sylvanite (AgAuTe$_{4}$) by DFT-LDA -> calculated gap between filled and empty levels 0.000 eV
Cd2SnO4 (space group Pbam), (110) surface, 9.7 Å film by hybrid DFT (HSE06) -> calculated smallest direct gap 1.410 eV